[r²SCAN+rVV10] Si36O75H6 model of amorphous SiO2 with a 1:6 OH-to-Si ratio, reaction Si-O + HF → Si-F + H-O of one molecule with one Si-O bond, at the bond site of the lowest-energy saddle point identified (remark: barely checked against measurements; the glass is a bond-switching model; probably about 0.2 eV too low, to judge by coupled cluster on molecules; the attacked bond doesn't fully break): activation barrier (from the molecule's lowest state beside the bond) = 0.97 eV
[HSE06-D3(BJ)//r²SCAN+rVV10] a-SiO2 slab with 4.1 surface OH per nm², reaction O-H* + InCp → O-In* + CpH (InCp = (cyclopentadienyl)indium), lateral cell area: 1.45 nm² (remark: r2SCAN+rVV10 missed its lab check on barriers; one patch of a glass that a learned potential made; the adsorbed and transition states count from slightly different forms of the surface; the slab has a lower form): activation barrier (from the adsorbed state) = 0.89 eV
[rev-vdW-DF2//r²SCAN+rVV10] a-HfO2 slab with 6.7 surface OH per nm², reaction GeH4 → GeH3* + H* (with the H going to the surface's O), lateral cell area: 1.19 nm² (remark: r2SCAN+rVV10 missed its lab check on barriers; one patch of a glass that a learned potential made; other bonds change too): activation barrier (from the adsorbed state) = 0.85 eV, transition-state energy (relative to the separated reactants) = 0.53 eV
[rev-vdW-DF2 on r²SCAN+rVV10 geometries] Si2N2O in non-crystalline form, reaction Si-O + NH3 → Si-NH2 + H-O of one molecule with one Si-O bond, at the bond site of the lowest-energy saddle point identified (remark: barely checked against measurements; a learned potential made the glass; probably about 0.2 eV too low, to judge by coupled cluster on molecules; the attacked bond doesn't fully break): activation barrier (from the molecule's lowest state beside the bond) = 1.26 eV
[optB88-vdW//r²SCAN+rVV10] bare W(110), reaction Mo(cht)(CO)3 → C10H7MoO3* + H* (by C-H scission; Mo(cht)(CO)3 = tricarbonyl(cycloheptatriene)molybdenum), 1.13 nm² cell (remark: r2SCAN+rVV10 missed its lab check on barriers; the adsorbed molecule has a nearly broken bond): activation barrier (from the adsorbed state) = 0.61 eV
[HSE06-D3(BJ)//r²SCAN+rVV10] slab of Si(111) whose top-layer atoms are each capped with one H, etch step (*Si)GeHCl2 + HF(g) → *SiH + GeHCl2F(g) (HF breaking the last Ge-Si back bond), periodic slab with a lateral area of 1.15 nm² (remark: r2SCAN+rVV10 missed its lab check on barriers): activation barrier (from the adsorbed state) = 2.23 eV, transition-state energy (relative to the separated reactants) = 1.98 eV, reverse barrier (from the adsorbed products) = 1.96 eV
[rev-vdW-DF2//r²SCAN+rVV10] Cu2O(100) with 5.6 bridging OH/nm² (model of native copper oxide), reaction HfCp(NMe2)3 → Hf(C5H5)(NMe2)2* + NMe2* (with further changes of bonds; HfCp(NMe2)3 = (cyclopentadienyl)tris(dimethylamido)hafnium), lateral cell area: 1.43 nm² (remark: r2SCAN+rVV10 missed its lab check on barriers; a lower path may exist): activation barrier (from the adsorbed state) = 0.75 eV, transition-state energy (relative to the separated reactants) = -0.21 eV
[ωB97M-V//r²SCAN+rVV10 with a CCSD(T) cluster correction] hydrogen-covered germanium (110) surface, reaction GeH4(g) + H* → GeH3* + H2(g) (exchange with a surface group; the molecule's Ge atom gives one of its own H atoms to the leaving group, and takes the surface's) at a surface Ge atom, 1.36 nm² slab cell (remark: not checked against measurements; the saddle covers only part of the step): activation barrier (from the adsorbed state) = 2.21 eV, transition-state energy (relative to the separated reactants) = 2.04 eV, reverse barrier (from the adsorbed products) = 2.47 eV, overall barrier (largest rise from any state to a later one, desorption included) = 2.21 eV
[rev-vdW-DF2//r²SCAN+rVV10] otherwise unpassivated GaN(10-10) surface, reaction H* + H* → H2(g) (recombinative desorption) at two bonded surface atoms (Ga-H and N-H), 1.32 nm² slab cell (remark: r2SCAN+rVV10 missed its lab check on barriers): activation barrier = 2.39 eV, reverse barrier (from the adsorbed products) = 0.75 eV
[HSE06-D3(BJ)//r²SCAN+rVV10] a-Si3N4 surface bearing 4.3 NH2 groups and 4.3 NH groups per nm², reaction NH2* + ethanedithiol → C2H5S2* + NH3 (ethanedithiol = 1,2-ethanedithiol), lateral cell area: 1.16 nm² (remark: r2SCAN+rVV10 missed its lab check on barriers; a higher saddle may lie on the way; its edge-sharing tetrahedra may be unusually reactive; one patch of a glass that a learned potential made; the saddle covers only part of the step; the slab has a lower form): activation barrier (from the adsorbed state) = 0.91 eV, transition-state energy (relative to the separated reactants) = -0.01 eV
[ωB97M-V//r²SCAN+rVV10] (0001)-oriented α-Al2O3 with a hydroxylated surface, 15.3 bridge-bonded OH per nm², reaction O-AlMe(OiPr)* + O3 → O-Al(OiPr)(OOOMe)* (oxidant's insertion; following O-H* + AlMe2(OiPr) → O-AlMe(OiPr)* + CH4; the grafted Al is bonded to one O and one OH of the surface), 1.37 nm² slab cell (remark: not checked against measurements; a barrierless path may exist; a higher saddle may lie on the way; a lower path may exist; one determinant describes ozone poorly; the saddle covers only a later part of the step; the saddle may be that of another motion): activation barrier (from the start of the path) = 0.15 eV, transition-state energy (relative to the separated reactants) = -1.21 eV, reverse barrier = 2.67 eV
[r²SCAN+rVV10] clean AlN(0001)-2×2 with Al adatoms, reaction SiH4(g) → SiH3* + H* (dissociative adsorption; SiH3 goes to the Al adatom and H to the Al rest atom) at an adatom and the nearest rest atom (bare Al and bare Al), 1.00 nm² cell (remark: this method missed its lab check on barriers; other bonds change too): activation barrier (from an intermediate) = 0.48 eV, transition-state energy (relative to the separated reactants) = -0.39 eV
[HSE06-D3(BJ)//r²SCAN+rVV10] otherwise clean (2×1)-Si(001) with a lone P atom right below the active site, reaction GeH3* → GeH2* + H* (decomposition of an adsorbed fragment; the group's H moves to a surface Si atom that is three or more bonds from its site, and its Ge atom bonds to a surface Si atom that is two bonds from its site) at the two atoms of one dimer (Si-GeH3 and Si-H), 2.36 nm² slab cell (remark: r2SCAN+rVV10 missed its lab check on barriers; a bare dimer is flat rather than buckled in some state; its electronic state is in doubt): activation barrier = 0.78 eV, reverse barrier = 1.77 eV
[rev-vdW-DF2//r²SCAN+rVV10] hydrogen-terminated 4H-SiC(0001) surface with one H bonded to each topmost Si, reaction Si-H* + MoOCl4 → Si-Cl* + MoHOCl3, lateral cell area: 0.98 nm² (remark: r2SCAN+rVV10 missed its lab check on barriers; an electron probably moves on adsorption; on the hexagonally stacked one of this polytype's two terraces): activation barrier (from the adsorbed state) = 1.81 eV
[rev-vdW-DF2//r²SCAN+rVV10] bare amorphous InGaZnO4, etch step CH2F2(g) → CH2F (on 1 O) + F (on 2 Zn) (CH2F2 breaking its C-F bond), 1.16 nm² cell (remark: not checked against measurements; one patch of a glass that a learned potential made): activation barrier (from the adsorbed state) = 1.33 eV, transition-state energy (relative to the separated reactants) = 0.66 eV, reverse barrier = 2.14 eV
[rev-vdW-DF2//r²SCAN+rVV10] otherwise H-passivated GaN(0001) slab in which one Al replaces the nearest like top-layer atom not bonded to the reactive site, reaction NH2* + H* → NH3(g) (recombinative desorption) at two neighbouring top atoms (Ga-NH2 and Ga-H), θ_H = 0.75 ML, cell area 1.05 nm² (remark: r2SCAN+rVV10 missed its lab check on barriers; the surface rearranged as it relaxed): activation barrier (from the start of the path) = 1.50 eV, reverse barrier (from the adsorbed products) = 0.52 eV, overall barrier (largest rise from any state to a later one, desorption included) = 2.72 eV
[ωB97M-V//r²SCAN+rVV10] OH-terminated a-WO3 (4.1 OH/nm²) as a model for tungsten native oxide, reaction C3H9OSi* + H2 → C3H10OSi + H* at a full inhibitor layer of (dimethylamino)trimethylsilane (bound by SiMe3(NMe2) + H* → SiC3H9* + C2H7N; 2.7 per nm²), lateral cell area: 1.46 nm² (remark: r2SCAN+rVV10 missed its lab check on layers' densities and losses; one patch of a glass that a learned potential made): activation barrier (from the adsorbed state) = 2.49 eV, transition-state energy (relative to the separated reactants) = 2.39 eV, reaction energy (from the separated reactants to the adsorbed products) = 1.42 eV, reaction energy (from the separated reactants to the separated products) = 1.77 eV, desorption energy of the gaseous product = 0.35 eV
[rev-vdW-DF2//r²SCAN+rVV10] otherwise H-covered Si(001) with a (2×1) reconstruction, reaction Si2H6(g) → SiH3* + SiH3* (dissociative adsorption; SiH3 goes to the Sb atom and SiH3 to the Si atom) at the two atoms of one dimer (bare Si and bare Sb), 2.36 nm² slab cell (remark: r2SCAN+rVV10 missed its lab check on barriers; other bonds change too; the surface rearranged as it relaxed): activation barrier (from the start of the path) = 0.77 eV, transition-state energy (relative to the separated reactants) = 0.49 eV, reverse barrier = 0.88 eV, overall barrier (largest rise from any state to a later one) = 0.77 eV
[r²SCAN+rVV10] clean TiN(100) surface, reaction SiMe3(NHSiMe3) → SiMe3* + NHSiMe3* (SiMe3(NHSiMe3) = hexamethyldisilazane), lateral cell area: 1.16 nm² (remark: this method missed its lab check on barriers; crowded by its periodic images): activation barrier (from the adsorbed state) = 1.36 eV, transition-state energy (relative to the separated reactants) = 0.36 eV
[HSE06-D3(BJ)//r²SCAN+rVV10 with a CCSD(T) cluster correction] otherwise H-covered Si(001) with a (2×1) reconstruction, reaction SiCl3* + H* → SiCl2* + HCl(g) (elimination from an adsorbed fragment; the group's Cl leaves with the other site's H, and its Si atom bonds to that site) at neighbouring atoms of two dimers in one row (Ge-SiCl3 and Ge-H), 2.36 nm² slab cell (remark: not checked against measurements): activation barrier = 3.26 eV, reverse barrier (from the adsorbed products) = 1.50 eV
[rev-vdW-DF2//r²SCAN+rVV10] adsorbate-free wurtzite-type ZnO(10-10), etch step CH2F2(g) → CH2F (on 1 O and 1 Zn) + F (on 1 Zn) (CH2F2 breaking its C-F bond), periodic slab with a lateral area of 1.34 nm² (remark: not checked against measurements): activation barrier (from the adsorbed state) = 1.35 eV, transition-state energy (relative to the separated reactants) = 0.84 eV, reverse barrier = 2.22 eV
[rev-vdW-DF2//r²SCAN+rVV10] Mo(110) with 0.9 O/nm² on the terrace, etch step *Mo + *O → MoO(g) (the Mo is an adatom, and takes O from the terrace), lateral cell area of 1.12 nm² (remark: not checked against measurements; a higher saddle may lie on the way): activation barrier = 0.89 eV, reverse barrier (from the adsorbed products) = 0.46 eV
[r²SCAN+rVV10] amorphous Ta2O5 with 4.7 OH per nm², reaction O-Hf(C5H5)(NMe2)2* + H2O → O-Hf(C5H5)(NMe2)(OH)* + HNMe2 (co-reactant's ligand exchange; following O-H* + HfCp(NMe2)3 → O-Hf(C5H5)(NMe2)2* + HNMe2; the grafted Hf is bonded to one O of the surface), 1.27 nm² cell (remark: this method missed its lab check on barriers; a higher saddle may lie on the way; a lower path may exist; one patch of a glass that a learned potential made; the barrier may be largely the molecule's release from another site): activation barrier (from the adsorbed state) = 0.54 eV, transition-state energy (relative to the separated reactants) = -0.28 eV
[optB88-vdW//r²SCAN+rVV10] pristine Cu(111), reaction RuO4 → RuO4* (between the inhibitors) at a full inhibitor layer of butylphosphonic acid (bound by BuPO3H2 → PC4H10O3* + ½ H2; 5.4 per nm²), less one molecule per cell,, lateral cell area: 1.48 nm² (remark: not checked against measurements; the adsorbed precursor is ionized, so this holds only at about one per cell; the inhibitors move aside, over an unknown barrier; the reference layer relaxed to a lower form; the top may be a constrained point on the way into the layer): activation barrier (from the adsorbed state) = 0.76 eV
[rev-vdW-DF2//r²SCAN+rVV10] CoCl2(10-14), ligand transfer Cl* + Zn(C2H5)2 → C2H5* + ZnCl(C2H5), which hands C2H5 to a top Co atom (originally bonded to 5 Cl), lateral cell area of 1.49 nm² (remark: r2SCAN+rVV10 missed its lab check on barriers; a lower path may exist; a spin crossing wasn't calculated): activation barrier (from the adsorbed state) = 0.62 eV, transition-state energy (relative to the separated reactants) = -0.08 eV
[r²SCAN+rVV10] hydroxylated In2O3 (bixbyite) (111), 3.4 bridging OH/nm^2, reaction O-H* + SiH(NMe2)3 → O-SiH(NMe2)2* + HNMe2 (first ligand exchange), 1.78 nm² slab cell (remark: this method missed its lab check on barriers): activation barrier (from the adsorbed state) = 0.47 eV, transition-state energy (relative to the separated reactants) = -0.66 eV, reverse barrier (from the adsorbed products) = 1.38 eV, overall barrier (largest rise from any state to a later one, desorption included) = 0.48 eV